DFT results

At the LDA level, Li2TaNbO6 (C2, #5) shows an atomic volume of 11.4 Å³ per atom.
At the PBE level, LiCaP (P-62m, #189) shows an atomic volume of 19.6 Å³ per atom.